amorphous mixed oxide of indium, gallium and zinc in the atomic proportions 4:1:1, O atom (bonded to 3 In and 1 Zn; 3.42 Å from the defect) at an O vacancy holding one H (charge -1; as H on metal; the missing O was bonded to 3 In and 1 Zn; nearest metals Ga at 1.7 Å, In at 1.7 Å, In at 2.5 Å, In at 2.9 Å and Zn at 3.2 Å)
functional: r²SCAN
remark: not checked against measurements; a learned potential made the glass; metals trap two of the electrons, and in HSE06 such forms are almost never as stable as charge +1; without the cell's charged background, about 0.2 eV higher per unit of positive charge; with the core hole its sign may differ
initial-state O 1s binding-energy shift (relative to its element's mean in the defect-free film): -0.50 eV
initial-state O 1s binding-energy shift (relative to the same atom without the defect): -0.10 eV

reaction Al(N(CH3)2)(iPr-amd)* → Al(N(CH3)2)* + iPr-amd* on Al-terminated θ-CuAl2(001), iPr-amd: N,N'-diisopropylacetamidinate
functional: harmonic transition-state theory on optB88-vdW//rev-vdW-DF2
remark: the same calculation in rev-vdW-DF2 missed its lab check on barriers; the surface itself rearranges; only an estimate, as no saddle converged
log10 of the forward rate constant in s⁻¹ (200 °C): -0.4
log10 of the forward rate constant in s⁻¹ (300 °C): 1.7
log10 of the forward rate constant in s⁻¹ (400 °C): 3.2
log10 of the backward rate constant in s⁻¹ (300 °C, per site at unit coverages): 4.0

diamond cubic Si, point defect Ag_Si, charge -1, spin 1, about C3v symmetry, nucleus: Si with 4 Si at 2.35 to 2.36 Å, 6.02 Å from the atom with the most spin, mean of 3 alike
functional: HSE
remark: the ground state is unsure
net spin on the atom (in its Voronoi cell): 0.020 electrons
net s spin on the atom (in its PAW sphere): 0.002 electrons
net p spin on the atom (in its PAW sphere): 0.008 electrons
net d spin on the atom (in its PAW sphere): 0.001 electrons

aqueous cleavage of the Sb-O bond of Sb(OH)2-OSb(OH)2 (a cluster model of the native oxide of a III-V compound of Sb) by HF with H3O⁺, 3 more waters included explicitly, 1 mol dm⁻³ etchant with its components already associated, proceeds associatively
functional: PBE0-D3(BJ)/SMD//B3LYP-D4
remark: this method missed its lab check; rough, as its top isn't a saddle
Gibbs energy barrier at 25 °C (largest rise from the reactants or any minimum reached first): 18.5 kJ/mol
log10 of the Eyring rate per bond in s⁻¹ (25 °C, 1 mol/L of preassociated etchant): 9.6

aqueous [Zn(OH)4]²⁻, tetrahedral, singlet
functional: ωB97M-V/SMD//B3LYP-D4 with no outer waters
lowest Wiberg bond order from Zn to hydroxide: 0.18
highest Wiberg bond order from Zn to hydroxide: 0.19

amorphous HfO2 with 6.7 OH groups/nm², C atom (bonded to 2 H, N and C; one of 2 alike) of intact adsorbed trimethyl(pyrrolidino)silane, adsorbate coverage of 0.84 per nm²
functional: HSE06 ΔSCF on r2SCAN+rVV10 geometries
remark: not checked against measurements; one small patch, and a learned potential made the glass
core-level C 1s binding-energy shift (relative to C bonded to 2 H, N and C in gaseous SiMe3(NC4H8)): -1.09 eV

amorphous solid Mo3Si, liquid-quenched
functional: r2SCAN on PBEsol geometries
remark: not fully relaxed; a learned potential made the glass
density of states at the Fermi level: 0.66 states/(eV atom)
energy above the Pm-3n crystal: 0.355 eV/atom

cubic Fe (space group Im-3m, cubic), C–vacancy complex, ferromagnetic host with equilibrated vacancies, in 1 bar CH4 + 1 bar H2, compound phases excluded
functional: r2SCAN on rescaled RPBE geometries
remark: not checked against measurements; this functional tends to overestimate metals' moments
log10 of the solubility in C atoms per host atom (100 °C): -37.4
log10 of the solubility in C atoms per host atom (400 °C): -18.0
log10 of the solubility in C atoms per host atom (800 °C): -8.7

the reaction Ti(N(CH3)2)2(Cp)* → Ti(N(CH3)2)(Cp)* + N(CH3)2* on Si-terminated C49-TiSi2(021) (axes a < c < b)
functional: optB88-vdW//rev-vdW-DF2
remark: this method puts whole depositions too far uphill
reaction energy (each species adsorbed separately): -0.83 eV

Co impurity at the bcc W Σ9 (114)[1-10] symmetric tilt GB, on W sites, solute coverage 4.69 atoms/nm²
functional: LDA + Landauer transport
remark: the same calculation in r2SCAN missed its lab check on pure metals' clean boundaries; what a magnetic solute adds depends strongly on the functional; the functionals differ on the solute's moment; may not be converged; its magnetic state is unsure
specific resistance of one spin channel alone (spin up): 3.10 fΩ m²
specific resistance of one spin channel alone (spin down): 3.10 fΩ m²

amorphous mixed oxide of indium, gallium and zinc in the atomic proportions 2:1:1, Ga atom (neighbours O at 1.84, 1.86, 1.86 and 1.87 Å; nearest metal In at 2.94 Å), defect-free, melt-quenched sample 7
functional: LAK ΔSCF on r2SCAN geometries
remark: not checked against measurements; a learned potential made the glass
core-level Ga 2p binding-energy shift (relative to its element's mean in the defect-free film): -0.15 eV

clean (0001) surface of ruthenium, reaction [C2H3O2]* + HfCpCl3 → Cl* + [C2H3O2]Hf(C5H5)Cl2* (HfCpCl3 = trichloro(cyclopentadienyl)hafnium) at a full inhibitor layer of acetic acid (bound by AcOH → C2H3O2* + ½ H2; 7.6 per nm²), in-plane cell area 1.57 nm², pressure of the gas 10 Pa
functional: transition-state theory on rev-vdW-DF2//r2SCAN+rVV10
remark: not checked against measurements; a higher saddle may lie on the way; with estimated vibrations
Arrhenius activation energy of the reaction from the adsorbed state (250 °C): 2.52 eV
log10 of the rate constant of the reaction from the adsorbed state in s⁻¹ (250 °C): -12.5
log10 of the reaction probability per collision (250 °C): -27.8

gas-phase reaction BEt3 + H2S → BEt2(SH) + C2H6
functional: transition-state theory on ωB97M-V//PBE0-D3(BJ)
remark: not checked against measurements; the barrier from the reactants' complex may be much higher
log10 of the rate per molecule in s⁻¹ under 100 Pa of the co-reactant (200 °C): -7.8
log10 of the rate per molecule in s⁻¹ under 100 Pa of the co-reactant (300 °C): -6.1
log10 of the rate per molecule in s⁻¹ under 100 Pa of the co-reactant (400 °C): -4.8

gaseous Ru(CO)3(thf), name: tricarbonyl(tetrahydrofuran)ruthenium
functional: B2GP-PLYP-D3(BJ)//ωB97X-D3(BJ)
remark: not checked against measurements
vertical ionization energy: 7.81 eV
adiabatic ionization energy: 6.98 eV
vertical electron affinity: 0.29 eV
adiabatic electron affinity: 0.93 eV
anion vertical detachment energy: 2.08 eV

polar orthorhombic (Pca21) Hf0.5Zr0.5O2 with Y on 6.25% of the cation sites and compensating vacancies on 1.56% of the O sites, clamped to the polar phase's (001) plane at +1% biaxial strain, in its own lowest orientation, one quasi-random Hf15Zr15Y2O63 cell
functional: HSE06 on r2SCAN+rVV10 geometries
remark: not checked against measurements
highest filled level relative to the polar Pca21 film's (aligned at the anions): -0.01 eV
lowest empty level relative to the polar Pca21 film's (aligned at the anions): 0.02 eV

the fourth transition state in the aqueous cleavage of the Si-O bond of Si(OH)F2-OSiH3 (a cluster model of SiO2) by water, 3 further explicit waters, in pure water, associative path; at this point: Si-O breaks
functional: B3LYP-D4/C-PCM
Si-O distance (bond to the leaving group): 2.240 Å
magnitude of the imaginary frequency: 145 cm-1